Computed values

Compound  Symmetry  Method  Remark  Result
NaCaTlSn intermetallic  No. 216  DFT-r2SCAN  doubtful: the gap is so narrow that the bands may be inverted  electron effective mass 0.11 m0
rhodium nickel selenide (Rh2NiSe6)  No. 12  DFT-r2SCAN  -  DOS near EF (about ±0.2 eV) 0.385 states/eV per atom